{"compound": "gas-phase reaction ZrF3(OH) → ZrF3 + OH", "method": "PBE0-D3(BJ)", "remark": "not checked against measurements", "bond dissociation enthalpy at 298 K [kJ/mol]": 524.6, "entropy change of the reaction at 298 K and 1 bar [J/(mol K)]": 144}
{"compound": "the gas-phase reaction Bi(SH)3 → Bi(SH)2 + SH", "method": "ωB97M(2)//PBE0-D3(BJ)", "remark": "not checked against measurements", "bond dissociation enthalpy at 298 K [kJ/mol]": 225.8}
{"compound": "gas-phase reaction SiMe3(OtBu) → SiMe2(OtBu) + Me", "method": "ωB97M-V//PBE0-D3(BJ)", "bond dissociation enthalpy at 298 K [kJ/mol]": 397.7, "ΔG (298 K, 1 bar) [kJ/mol]": 347, "ΔG (500 K, 1 bar) [kJ/mol]": 313, "ΔG (700 K, 1 bar) [kJ/mol]": 279}
{"compound": "the gas-phase reaction ZnMeI → ZnMe + I", "method": "CCSD(T)//PBE0-D3(BJ)", "bond dissociation enthalpy at 298 K [kJ/mol]": 343.2}
{"compound": "gas-phase reaction GeCl3(OEt) → GeCl3 + OEt", "method": "r²SCAN-D4//PBE0-D3(BJ)", "remark": "not checked against measurements", "bond dissociation enthalpy at 298 K [kJ/mol]": 327.4}
{"compound": "the gas-phase reaction Cu(hfac)(N2) → Cu(hfac) + N2", "system": "hfac: hexafluoroacetylacetonato", "method": "CCSD(T)//PBE0-D3(BJ)", "bond dissociation enthalpy at 298 K [kJ/mol]": 80.0}
{"compound": "gas-phase reaction InBr3(thf) → InBr3 + THF", "system": "thf: tetrahydrofuran", "method": "r²SCAN-D4//PBE0-D3(BJ)", "remark": "this method missed its lab check", "bond dissociation enthalpy at 298 K [kJ/mol]": 100.9}
{"compound": "the gas-phase reaction SiCl2(NMe3) → SiCl2 + NMe3", "method": "CCSD(T)//PBE0-D3(BJ)", "remark": "not checked against measurements", "bond dissociation enthalpy at 298 K [kJ/mol]": 116.5}